First-principles data

(0 0 1) dibarium silicide surface [Pnma, #62]
functional: DFT (r2SCAN)
remark: on (001), N next to Ba, H to Ba and Si
r2SCAN activation energy for dissociation of adsorbed NH3: 0.41 eV
r2SCAN final-state (FS) energy of NH3 split into neighbouring adsorbates: -1.38 eV
TS energy for NH3 bond scission calculated with the r2SCAN meta-GGA: -0.137 eV

(1 1 0) AlCuEr2 surface [P4/mmm, #123]
functional: DFT (r2SCAN)
remark: on (110), N next to Er, H to Cu and Er
r2SCAN activation energy for dissociation of adsorbed NH3: 0.69 eV
r2SCAN final-state (FS) energy of NH3 split into neighbouring adsorbates: -2.18 eV
TS energy for NH3 bond scission calculated with the r2SCAN meta-GGA: -0.374 eV